First-principles data

orthorhombic ordered Ba0.5Sr0.5Ag [Amm2] was studied in r²SCAN, where its intraband plasma frequency equals 3.66 eV, its rms band velocity at the Fermi level equals 5.04 ×10⁵ m/s, its ρλ equals 19.9 ×10⁻¹⁶ Ω m², its minimum plasma energy ħω_p equals 2.99 eV, its Drude plasma energy (maximum over directions) equals 4.23 eV and its resistivity scaling figure of merit ρλ for the best axis equals 16.0 ×10⁻¹⁶ Ω m².

Within r2SCAN+rVV10, Rb3TeS2 [P-62m] is found to have an EFG tensor eigenvalue Vzz for Te of 84.5 ×10²¹ V/m², an EFG asymmetry parameter η at the Te site of 0.00, an EFG tensor eigenvalue Vzz for S of 28.6 ×10²¹ V/m², an EFG asymmetry parameter η at the S site of 0.00, a magnitude of the S quadrupole coupling constant of 48.0 MHz and a max. NQR freq. (S) of 24.0 MHz.

Within r²SCAN, Zr2Cr4Al3C3 i-MAX phase is found to have an average Zr Bader charge of 1.65 e, an average Cr Bader charge of 0.64 e, an average Al Bader charge of -0.26 e and an average C Bader charge of -1.70 e.

Within r2SCAN+rVV10, orthorhombic RbAs [P2_12_12_1] is found to have an average electron effective mass of 0.50 m_0.